Calculations on InGaAl2O6 (Cm) with PW91 yield a hole conductivity effective mass (directional harmonic mean) of 2.708 m_e. Calculations on ordered ZnSe0.2Te0.8 (Imm2) with GGA-PBEsol yield a hole conductivity effective mass (directional harmonic mean) of 0.199 m_e. With r²SCAN+D3(BJ), we obtain for BiSb5Te9 (Cm) a hole conductivity effective mass (directional harmonic mean) of 0.096 m_e. With r²SCAN, we obtain for InGa2AlO6 (Cm) a hole conductivity effective mass (directional harmonic mean) of 2.890 m_e. With GGA-PBE, we obtain for ordered W0.5Mo0.5Te2 (Pmmn) (remark: doubtful) a hole conductivity effective mass (directional harmonic mean) of 0.603 m_e. With PBEsol+D3(BJ), we obtain for a sheet of InTe (R3m) (2 layers) a hole conductivity effective mass (directional harmonic mean) of 1.070 m_e. With rVV10, we obtain for TeSe5 (C2) (remark: doubtful) a hole conductivity effective mass (directional harmonic mean) of 0.260 m_e. Calculations on RbBa2PCl2 (P-6m2) with r²SCAN yield a hole conductivity effective mass (directional harmonic mean) of 3.869 m_e. Calculations on LaScTa2O8 (C2) with GGA-PBEsol (remark: doubtful) yield a hole conductivity effective mass (directional harmonic mean) of 2.238 m_e. Calculations on InGa2Al3AsP5 (Cm) with r²SCAN yield a hole conductivity effective mass (directional harmonic mean) of 0.330 m_e and an alloy formation enthalpy from the Cm parent compounds InGa2Al3As6 and InGa2Al3P6 of 5.878 meV atom⁻¹. With PBE+D3(BJ), we obtain for a 2D form of Hf3Se5Te (R3) (thickness 1 layer) a hole conductivity effective mass (directional harmonic mean) of 0.165 m_e. With mBJ, we obtain for ordered Mo0.75W0.25O3 (P1) a hole conductivity effective mass (directional harmonic mean) of 2.842 m_e. Calculations on H5P3O10 (P-1) with LDA (remark: doubtful) yield a hole conductivity effective mass (directional harmonic mean) of 6.458 m_e. Calculations on Cd2Zn2SeTe3 (Pmm2) with GGA-PBE yield a hole conductivity effective mass (directional harmonic mean) of 0.143 m_e, an isotropic shear modulus μ (Hill approximation) of 17.62 GPa and a polycrystalline Young's modulus (Hill) of 46.30 GPa. With rev-vdW-DF2, we obtain for SnZrF6 (P2/c) a hole conductivity effective mass (directional harmonic mean) of 1.324 m_e. With PBE+D3(BJ), we obtain for MoSeTe (Pmma) a hole conductivity effective mass (directional harmonic mean) of 1.541 m_e. With GLLB-SC, we obtain for MgCdGe2P4 (I-4) a hole conductivity effective mass (directional harmonic mean) of 0.317 m_e. Calculations on ordered In0.25Ga0.75P (Cm) with WC yield a hole conductivity effective mass (directional harmonic mean) of 0.202 m_e. Calculations on NaLiTaNbO6 (R3) with GGA-PBEsol (remark: doubtful) yield a hole conductivity effective mass (directional harmonic mean) of 2.251 m_e. Calculations on Au3NbSeS3 (R3m) with GGA-PBE yield a hole conductivity effective mass (directional harmonic mean) of 0.504 m_e, an isotropic shear modulus μ (Hill approximation) of 18.50 GPa, a polycrystalline Young's modulus (Hill) of 47.10 GPa and a frequency of the highest optical mode at Γ in the computed cell of 362.1 1/cm. With optB86b-vdW, we obtain for AsPTe3 (C2/m) (remark: doubtful: the gap is so narrow that the bands may be inverted) a hole conductivity effective mass (directional harmonic mean) of 0.126 m_e. With r²SCAN+D4, we obtain for a sheet of 4H-CdI2 (P63mc) (1 layer) a hole conductivity effective mass (directional harmonic mean) of 0.762 m_e. Calculations on a 2D form of ordered SnS0.5Se1.5 (Cm) (number of layers: 3) with PBE+D3(BJ) yield a hole conductivity effective mass (directional harmonic mean) of 0.364 m_e. With GGA-PBE, we obtain for Ga4AlP3Sb2 (Cm) (remark: doubtful) a hole conductivity effective mass (directional harmonic mean) of 0.124 m_e. With GGA-PBE, we obtain for Sn2Si2SO7 (Cm) a hole conductivity effective mass (directional harmonic mean) of 1.050 m_e. Calculations on Al5P4As (Imm2) with GGA-PBEsol yield a hole conductivity effective mass (directional harmonic mean) of 0.437 m_e. Calculations on BiSbSTe2 (Cm) with r²SCAN yield a hole conductivity effective mass (directional harmonic mean) of 0.512 m_e. Calculations on ScGeBiTe4 (R3m) with LDA yield a hole conductivity effective mass (directional harmonic mean) of 0.192 m_e, an isotropic shear modulus μ (Hill approximation) of 27.09 GPa, a polycrystalline Young's modulus (Hill) of 67.35 GPa, an elastic stiffness constant C11 of 84.92 GPa and an elastic stiffness constant C12 of 23.06 GPa. Calculations on AlGa2B3N3P3 (P31m) with revPBE yield a hole conductivity effective mass (directional harmonic mean) of 0.408 m_e and an alloy formation enthalpy from the P3m1 parent compounds AlBNP and GaBNP of -1.154 meV atom⁻¹. Calculations on Zn2HfGeO6 (R3) with GGA-PBE yield a hole conductivity effective mass (directional harmonic mean) of 3.490 m_e. Calculations on ordered SiAs0.5P0.5 (Cm) with PBE+D4 yield a hole conductivity effective mass (directional harmonic mean) of 0.459 m_e. With PBE+D3, we obtain for Al4As3Sb (Pmm2) (remark: doubtful) a hole conductivity effective mass (directional harmonic mean) of 0.364 m_e.